First-principles data

* freestanding (111)-oriented Hf$_{0.5}$Zr$_{0.5}$O$_{2}$ thin film 5 cation layers thick, cut from the ferroelectric orthorhombic Pca2_1 phase, polar c axis, alternating Hf/Zr planes, 4 × (O → NH) per 45 Å² surface cell on each side: r2SCAN+rVV10 (remark: not checked against measurements; sensitive to the arrangement of H) vacuum level at the polarization's positive face minus that at its negative face -1.72 eV, change in ionisation energy from the bare film (from the bulk band edge, mean of both faces) -1.68 eV